First-principles data

When L21 Co<sub>2</sub>GaNb is calculated with r²SCAN, the bulk modulus B is 206 GPa.